Calculated properties

r2SCAN meta-GGA gives the B_Si defect in quartz (SiO2) (P3_221, trigonal) (net spin 2 μB at charge +1 and 1 μB at charge 0, in a metastable form at charge +1) (remark: the same atoms are lower as another defect; one charge would lose its carrier to a band; one vibration describes it poorly; from an extrapolated curve; such values missed their lab check) a Huang Rhys factor (charge +1, from the geometry of charge 0) of 13.

RPBE ΔSCF on r2SCAN+rVV10 geometries gives a C atom (bonded to H, 2 C and Ru; one of 4 alike) of intact adsorbed tricarbonyl(1,3-cyclohexadiene)ruthenium on adsorbate-free Mo (110) facet (coverage 0.89 per nm²) (remark: its lab check passed, but had no case like this; a charge-transfer final state, so the main line may lie higher) a core-level C 1s binding energy (from the Fermi level, calibrated to one measured line) of 284.07 eV.

ωB97X-D3(BJ) gives gaseous OsH⁺ (quintet, cation of: osmium monohydride) a Os-H distance of 1.590 Å.

PBE0-D3(BJ)//ωB97X-D3(BJ) predicts that the RuO2(OH)⁻ + OH channel of dissociative attachment to RuO2(OH)2 in the gas phase (remark: not checked against measurements) has a thermochemical threshold energy at 0 K of 0.06 eV.

HSE06 hybrid DFT predicts that wurtzite-type GaN with erbium substituted on 33.3% of the cation sites (stress-free, one quasi-random Ga32Er16N48 cell) (remark: this method missed its lab check; 4f levels left out) has a calculated band gap (counting any defect levels) of 3.04 eV.

r2SCAN-D4//ωB97X-D3(BJ) predicts that the gas-phase ion-pair formation e⁻ + HfHCl2 → HfCl2⁺ + H⁻ + e⁻ (remark: not checked against measurements) has a thermochemical threshold energy at 0 K of 9.82 eV.

HSE06 (relaxed in HSE06) + transition-state theory with r2SCAN prefactors gives O-vacancy defect in a-In-Ga-Zn-O of metal composition In:Ga:Zn = 2:1:1 (atomic) (mean over samples) (remark: a learned potential made the glass; not checked against measurements) a log10 of the defect's diffusivity in cm²/s (at 100 °C, Fermi level at the conduction band minimum, with trapping at charge 0) of -19.1, a log10 of the defect's diffusivity in cm²/s (at 200 °C, Fermi level at the conduction band minimum, with trapping at charge 0) of -15.4, a log10 of the defect's diffusivity in cm²/s (at 300 °C, Fermi level at the conduction band minimum, with trapping at charge 0) of -12.9 and a log10 of the defect's diffusivity in cm²/s (at 400 °C, Fermi level at the conduction band minimum, with trapping at charge 0) of -11.3.

HSE06 on r2SCAN geometries gives a Ga atom (bonded to 4 O; 3.48 Å from the defect) at interstitial H (charge +1; as a hydroxyl; nearest metals In at 2.4 Å, Ga at 2.5 Å, Ga at 2.6 Å, Ga at 2.8 Å and Ga at 3.0 Å) in a-In–Ga–Zn–O with cation ratio In:Ga:Zn = 1:4:1 (remark: such values missed their lab check; a learned potential made the glass) a quadrupole coupling C_Q of ⁷¹Ga of 12.5 MHz.

HISS + transition-state theory with r2SCAN prefactors predicts that O-vacancy defect in a-InGaZnO4 cooled at 3 K ps⁻¹ (168-atom sample no. 8) (remark: a learned potential made the glass; not checked against measurements; corrected for the glass's own relaxation) has a log10 of the defect's diffusivity in cm²/s (charge +2, at 100 °C) of -23.6, a log10 of the defect's diffusivity in cm²/s (charge +2, at 200 °C) of -18.5, a log10 of the defect's diffusivity in cm²/s (charge +2, at 300 °C) of -15.3 and a log10 of the defect's diffusivity in cm²/s (charge +2, at 400 °C) of -13.3.

r2SCAN + Boltzmann transport with a constant mean free path gives Nb5B6 (Cmmm, orthorhombic) (r2SCAN structure, axes a < c < b) (remark: not checked against measurements) a transverse orbital magnetoresistance Δρ/ρ (averaged over three axes, with field times mean free path at 100 T nm) of 2.2 %, a transverse orbital magnetoresistance Δρ/ρ (averaged over three axes, with field times mean free path at 1000 T nm) of 53 %, a longitudinal orbital magnetoresistance Δρ/ρ (averaged over three axes, with field times mean free path at 100 T nm) of 0.91 % and a longitudinal orbital magnetoresistance Δρ/ρ (averaged over three axes, with field times mean free path at 1000 T nm) of 15 %.

r2SCAN+rVV10//rev-vdW-DF2 predicts that the reaction Ru(PhEt)(chd)(g) + 5 CH3CH(CH3)OH(g) → Ru(s) + 5 CH3C(CH3)O(g) + 7 C2H4(g) (PhEt: ethylbenzene, chd: 1,3-cyclohexadiene) (remark: this method missed its lab check, putting depositions too far uphill) has an electronic reaction energy of 5.93 eV, a reaction free energy with each gas at 1 bar (200 °C) of -0.17 eV, a reaction free energy with each gas at 1 bar (300 °C) of -1.28 eV and a reaction free energy with each gas at 1 bar (400 °C) of -2.38 eV.

PBE0-D3(BJ)//ωB97X-D3(BJ) gives the gas-phase dissociative electron attachment e⁻ + NEtMe → C2H5⁻ + NMe (parent molecule: ethylmethylaminyl radical) (remark: not checked against measurements) a thermochemical threshold energy at 0 K of 3.43 eV.

LAK on r2SCAN geometries predicts that a Zn atom (bonded to 4 O; 2.29 Å from the defect) at interstitial H (charge +1; as a hydroxyl; nearest metals Zn at 2.3 Å, Ga at 2.4 Å, Ga at 2.7 Å, Zn at 2.9 Å and Zn at 3.1 Å) in amorphous In-Ga-Zn oxide (In:Ga:Zn = 1:1:2) (remark: such values missed their lab check; a learned potential made the glass; includes a lasting rearrangement of the glass) has a quadrupole coupling C_Q of ⁶⁷Zn of -17.5 MHz.

ωB97M-V//ωB97X-D3(BJ) gives the electron-induced loss of a singly charged chlorine cation from gas-phase ZrCl(NH2) leaving neutral Zr(NH2) and 2 free electrons (remark: not checked against measurements; a ground state's spin is unsure) a thermochemical threshold energy at 0 K of 18.12 eV.

PBEsol ΔSCF on HSE06 geometries predicts that a Si atom (bonded to 4 O at 1.62 to 1.63 Å; 4.1 Å into the amorphous SiO2 from the interface) in a stack of SiO2 on Si0.5Ge0.5(001) strained to Si (remark: atoms' shifts narrowly missed their lab check; one small model of the interface; the alloy is an ordered stand-in; the frozen core made Si's shifts 12% too large in test molecules; includes this model's interface dipole) has a core-level Si 2p binding-energy shift (relative to the mean line inside the Si0.5Ge0.5) of 4.11 eV, an initial-state part of the Si 2p shift (relative to the mean line inside the Si0.5Ge0.5) of 1.75 eV and a final-state (screening) part of the Si 2p shift (relative to the mean line inside the Si0.5Ge0.5) of 2.36 eV.

r2SCAN+SOC predicts that HfAuGa (P-6m2, hexagonal) (r2SCAN structure) has a ballistic conductance per area (across the (0001) plane) of 0.194 ×10¹⁵ S/m², a ballistic conductance per area (across the (10-10) plane) of 0.176 ×10¹⁵ S/m², a ballistic conductance per area (across the (11-20) plane) of 0.179 ×10¹⁵ S/m² and a ballistic conductance per area (across the (10-11) plane) of 0.188 ×10¹⁵ S/m².

r2SCAN meta-GGA predicts that a Zn atom (bonded to 4 O and 1 H; to 4 O without the defect; 1.71 Å from the defect) at interstitial H (charge -1; as H on metal; nearest metals Zn at 1.7 Å, Zn at 1.7 Å, Zn at 2.5 Å, Zn at 2.7 Å and Zn at 2.8 Å) in amorphous In-Zn-O with In:Zn = 1:3 (remark: such values missed their lab check; a learned potential made the glass; usually not the lowest form at this charge) has a quadrupole coupling C_Q of ⁶⁷Zn of 17.4 MHz and a field-gradient asymmetry η of 0.41.

r2SCAN meta-GGA gives the Cu_i defect in normal spinel MgAl2O4 (remark: this charge state isn't settled) a Bader charge of the Cu atom (defect charge +3) of 1.36 e, a Bader charge of the Cu atom (defect charge +2) of 1.12 e, a Bader charge of the Cu atom (defect charge +1) of 0.61 e and a Bader charge of the Cu atom (defect charge -1) of -0.73 e.

HSE06 hybrid DFT gives substitutional Cl on the Se site in freestanding GaSe monolayer (remark: such values missed their lab check) a transition level above valence band (+1/0) of 1.88 eV, a transition level below conduction band (+1/0) of 0.97 eV, a transition level relative to the vacuum level (+1/0) of -4.43 eV, a transition level above valence band (0/-1) of 2.14 eV, a transition level below conduction band (0/-1) of 0.70 eV and a transition level relative to the vacuum level (0/-1) of -4.17 eV.

r2SCAN on r2SCAN+rVV10 geometries predicts that a free-standing (110) film of 6 cation layers cut from tetragonal (P42/nmc) HfO2 (indexed on a 3.6 × 3.6 × 5.2 Å cell, with 1 × (3 O replaced by 2 N) on each face per 26 Å² cell) (remark: not checked against measurements; it may have no barrier to the lower form; only metastable) has a surface energy (mean of both faces, relative to the crystal and free NH3 and H2O at 0 K) of 4.96 J/m², an energy relative to the bulk monoclinic (P21/c) phase and free NH3 and H2O at 0 K of 1490.0 meV per cation and a magnitude of the difference between its faces' vacuum levels of 0.00 eV.

RPBE-D3//r2SCAN+rVV10 gives AlMe2(OiPr) adsorbed on Si(110), with one H on each top Si atom (coverage 0.80 per nm², intact) (remark: not checked against measurements; counts from the monomer, though the vapour can be largely dimers) an adsorption energy (negative if bound) of -0.50 eV.

B2GP-PLYP-D3(BJ)//ωB97X-D3(BJ) gives the gas-phase ion-pair formation e⁻ + (SiH2O)3 → H5O3Si3⁺ (SMILES O1[SiH]O[SiH2]O[SiH2]1) + H⁻ + e⁻ (parent molecule: cyclotrisiloxane) (remark: not checked against measurements) a thermochemical threshold energy at 0 K of 10.11 eV.

PBEsol (partly with r2SCAN force constants) + T-matrix and Boltzmann transport predicts that the Al_In defect in InN (neutral, 1e20 defects/cm³, averaged over directions) (remark: the same calculation in r2SCAN missed its lab check; the host's gap nearly or wholly closes in this functional) has a reduction of the lattice thermal conductivity at 300 K of 44 % and an added thermal resistivity at 300 K of 6.9 m K/kW.

HSE06 hybrid DFT predicts that the Ir_Al defect in AlN (in its lowest form at each charge) (remark: not checked against measurements) has a transition level above the valence band top at a hydrostatic volume change of -1.5% (+1/0) of 2.313 eV, a transition level above the valence band top at a hydrostatic volume change of +1.5% (+1/0) of 2.267 eV, a transition level above the valence band top at -2% biaxial strain in the (001) plane (+1/0) of 2.531 eV, a transition level above the valence band top at +2% biaxial strain in the (001) plane (+1/0) of 2.013 eV, a transition level above the valence band top at -1% strain under uniaxial stress along [100] in the most favourable orientation (+1/0) of 2.381 eV and a transition level above the valence band top at +1% strain under uniaxial stress along [100] in the most favourable orientation (+1/0) of 2.273 eV.